{"formula": "BiIn4Te3", "sg": "Pm-3m, no. 221", "case": "spin-orbit: if heavy", "xc": "the bands' velocities (r2SCAN, with PBEsol's spin-orbit correction)", "plasma energy in r2SCAN, with any correction for spin-orbit coupling [eV]": 5.71}
{"formula": "Sc2SbTe", "sg": "P6_3/mmc, no. 194", "case": "spin-orbit: if heavy", "xc": "the bands' velocities (r2SCAN, with PBEsol's spin-orbit correction)", "plasma energy in r2SCAN, with any correction for spin-orbit coupling [eV]": 3.18}
{"formula": "Lu3HfN4", "sg": "Cmmm, no. 65", "case": "spin-orbit: if heavy", "xc": "the bands' velocities (r2SCAN, with PBEsol's spin-orbit correction)", "plasma energy in r2SCAN, with any correction for spin-orbit coupling [eV]": 5.19}
{"formula": "Hf2BeSi", "sg": "Amm2", "case": "spin-orbit: if heavy", "xc": "the bands' velocities (r2SCAN, with PBEsol's spin-orbit correction)", "plasma energy in r2SCAN, with any correction for spin-orbit coupling [eV]": 4.31}